First-principles data

According to r2SCAN+rVV10, K2SbOF5 (space group Cm) has a computed band gap of 3.81 eV.
At the DFT-r2SCAN level, a tetragonal CoNiPt₂(102) slab (space group P4/mmm) shows an adsorption energy of whole H2O in r2SCAN of -0.64 eV.